According to harmonic transition-state theory on RPBE//rev-vdW-DF2, the surface reaction SiCl2(ads) → SiCl(ads) + Cl(ads) on ScSi(010) with mixed Sc/Si termination (c < a < b) (remark: a bond is so stretched that an adsorbate may be little more than its pieces; the saddle is mainly another motion than the bond's breaking) has a lg(k_rev/s⁻¹) at 300 °C, site-normalised, unit coverages of 1.3. According to DD-RSH-CAM, an Ag substitutional on Hf in t-HfO2 has a nearest-neighbour Ag–O distance, charge state +1 of 1.91 angstrom, an Ag off-site displacement, q = +1 of 0.26 angstrom, a nearest-neighbour Ag–O distance, charge state -2 of 2.10 angstrom, an Ag off-site displacement, q = -2 of 0.16 angstrom, a nearest-neighbour Ag–O distance, charge state -3 of 2.39 angstrom and an Ag off-site displacement, q = -3 of 0.00 angstrom. At the G0W0@ωB97X-D3(BJ)//ωB97X-D3(BJ) level, gaseous Rh(EtCp)(CO) (name: carbonyl(ethylcyclopentadienyl)rhodium) (remark: not checked against measurements; a ground state's spin is unsure) shows a binding energy of occupied level 13 counted down from the HOMO, degenerate levels counted once of 15.2 eV, a binding energy of occupied level 14 counted down from the HOMO, degenerate levels counted once of 15.6 eV, a binding energy of occupied level 15 counted down from the HOMO, degenerate levels counted once of 17.0 eV, a binding energy of occupied level 16 counted down from the HOMO, degenerate levels counted once of 17.8 eV, a binding energy of occupied level 17 counted down from the HOMO, degenerate levels counted once of 18.1 eV and a binding energy of occupied level 18 counted down from the HOMO, degenerate levels counted once of 18.2 eV. At the r²SCAN+rVV10 level, the reaction CH3* + H* → CH4(g) (recombinative desorption) at facing atoms of two dimer rows (Ge-CH3 and Sn-H) on otherwise H-terminated Ge(001)-(2×1) (2.56 nm² surface cell) (remark: not checked against measurements) shows an E_rxn to fully separated products of 0.99 eV, a surface reaction energy excluding product desorption of 0.85 eV and a desorption energy of the volatile product of 0.14 eV. According to DD-r²SCAN, a Ge vacancy in rutile GeO2 (spin-polarized, total moment 1 μB at charge state -1 and 2 μB at charge state -2, not the lowest-energy structure but a metastable one at charge state -1) (remark: may be a broken-symmetry spin state) has a (−/2−) charge transition level above the VBM of 2.02 eV and a (−/2−) charge transition level below the CBM of 2.98 eV. At the r²SCAN molecular dynamics level, one impact of a neutral 25 eV Ar atom on α-cristobalite SiO2(101) with 4.9 × 10¹⁴ F atoms/cm² (incident along the surface normal, aim point 0.1 Å from the topmost Si, trajectory 0.72 Å from F (1.3 Å above the top) and 0.10 Å from Si (0.1 Å below the top), T = 0 K, depth measured down from the topmost host atom (negative above)) (remark: one trajectory, not a mean) shows a projectile depth at 1.2 fs of -4.47 angstrom, a projectile depth at 7.1 fs of -3.82 angstrom, a projectile depth at 13 fs of -3.18 angstrom, a projectile depth at 20.4 fs of -2.48 angstrom, a projectile depth at 30.8 fs of -1.86 angstrom and a projectile depth at 44.4 fs of -1.37 angstrom. According to r²SCAN+rVV10 with HSE06 band edges, Hf on Cd's site in zinc-blende CdTe (F-43m) (with the pure elements as reservoirs) (remark: not checked against measurements) has a defect formation enthalpy with the Fermi energy at midgap of 0.32 eV and a favored charge state for the Fermi level at the gap center of 2 e. At the ωB97M-V//ωB97X-D3(BJ) level, the gas-phase dissociation Hf(OMe)4(NCMe)⁻ → Hf(OMe)3(NCMe)⁻ + OCH3 (NCMe: acetonitrile) (remark: not checked against measurements; the ion may have a lower form) shows a ΔE of dissociation at 0 K of 3.00 eV. According to HSE06 ΔSCF on r²SCAN+rVV10 geometries, a surface Ge atom (bonded to 3 Ge, and to Al of the adsorbate; 0.3 Å below the adsorbate-free surface's top heavy atom; one of 2 alike) beside the adsorbed product of the step AlCl3 → AlCl2* + Cl* on bare Ge(100) p(2×2) surface with tilted dimers (surface concentration Γ = 0.78 nm⁻²) (remark: its lab check passed, but had no case like this; a 3p hole stands in for the 3d one; the product may have lower forms) has a Ge 3d5/2 core ionization energy (relative to the vacuum level of the surface with no adsorbate, calibrated using one experimental peak) of 33.35 eV and a Ge 3d5/2 binding energy shift relative to the substrate peak of -0.47 eV. At the PBE0-D3(BJ) on r²SCAN+rVV10 geometries level, one CH4 molecule in hydrogenated amorphous silicon carbonitride (SiCN:H) with 21% H (modelled as Si46N32C26H28) (at one cell's bottleneck, in a ring of 9 Si, 4 C and 5 N atoms, centred 1.18 Å from the nearest atom of the undisturbed glass, closest contact H to H 1.65 Å) (remark: not checked against measurements; the glass is a bond-switching model; for the intact gas, which may also react with the glass) shows an activation energy for permeation, from the gas phase to the top of the easiest path through the glass of 2.63 eV and a percolation barrier for diffusion through the glass, measured from the deepest site of 2.55 eV. At the rev-vdW-DF2 level, the band of the antisymmetric N-H stretch of weakly hydrogen-bonded NH2 bonded to Hf and Si (the lower in wavenumber of 2 such; one mode per cell) at the reacting site before the step N-HfCl(NH2)2* + NH3 → N-Hf(NH2)3* + HCl (earlier: HfCl4 binds at N-H and loses Cl as HCl, then NH3 replaces the grafted group's Cl with NH2, releasing HCl (twice)) on β-Si3N4(0001) functionalized with NH2 at 6.0/nm² and NH at 6.0/nm² (cell area 1.5 nm²) (remark: not checked against measurements) shows an infrared intensity per cell for polarization perpendicular to the surface of 10 km/mol. At the HSE06 level, a Ca substitutional on Zn in Zn4SeS3 (P-43m, cubic) (ordered alloy, elemental reference states for all atomic chemical potentials) (remark: not checked against measurements) shows a defect formation enthalpy with the Fermi energy at midgap of -1.35 eV, a favored charge state for the Fermi level at the gap center of 0.00 e and an E_form at the VBM (q = 0) of -1.35 eV. According to r²SCAN ΔSCF on r²SCAN+rVV10 geometries, an N atom (in C4H13N2OSn; bonded to 2 C and Sn, and to Ga of the surface) of the adsorbed product of the step O-Sn(NMe2)3* + H2O → O-Sn(NMe2)2(OH)* + HNMe2 (earlier: Sn(NMe2)4 binds at O-H and loses NMe2 as HNMe2) on amorphous InGaZnO4 bearing 6.9 OH groups per square nanometer (surface concentration Γ = 0.86 nm⁻²) (remark: its lab check passed, but had no case like this; one small patch, and a learned potential made the glass; the surface is metastable, as it has a lower form; the product may have lower forms) has a N 1s core ionization energy (relative to the vacuum level of the surface with no adsorbate, calibrated using one experimental peak) of 403.33 eV. According to HSE06-D3//r²SCAN+rVV10, EtOH adsorbed on GaN(10-10), with one F on each top Ga and one H on each top N (coverage 1.01 × 10¹⁴ cm⁻², molecular state) (remark: not checked against measurements) has a ΔE_ads (negative means binding) of -0.87 eV. At the level of a mean-field microkinetic model on optB88-vdW//rev-vdW-DF2 (worse than guessing on published processes), Ir growth on Ir(211) by thermal ALD with alternating Ir(C2H4)2Cp and N2H4 pulses (doses: 10 Pa for 2 s then 100 Pa for 10 s, with 5 s purges) (remark: this model missed its lab check; every site acts as a step edge in the model; the precursor already loosens a ligand as it lands; the model has no sink for the precursor's carbon, so any that stays limits growth; self-limited growth, with solid C favoured) shows a net growth per cycle of iridium at a deposition temperature of 100 °C of 8.1 atoms/nm² and a net growth per cycle of iridium at a deposition temperature of 300 °C of 2.8 atoms/nm². At the r²SCAN on HSE06 geometries level, a Zn substitutional on Ti in rutile TiO2 (charge -1, spin 1/2, about Cs symmetry, nucleus: O with 2 Ti at 2.09 Å and 1 Zn at 2.11 Å, with the most spin) (remark: this charge is never the stable one; in a test radical the isotropic part was over 25% off the all-electron value) shows a ¹⁷O A_iso of -98.5 MHz and an electron–nuclear dipolar coupling constant T for ¹⁷O (A∥ = A_iso + 2T) of -120 MHz.